Calculated properties

molybdenum by r²SCAN → near-Fermi-level density of states (DOS, window half-width ≈ 0.2 eV) 0.562 states/eV per atom, average electron speed at the Fermi level 8.381 10⁵ m/s, Hill shear modulus 127.8 GPa, Hill-averaged Young's modulus 332.1 GPa, elastic tensor component C11 497.2 GPa, elastic tensor component C12 164.1 GPa [measured: shear modulus 123 GPa (treated as isotropic solid), Young's modulus 324 GPa (wire), C11 463.7 GPa (bcc, 298 K), C12 179 GPa (single crystal)]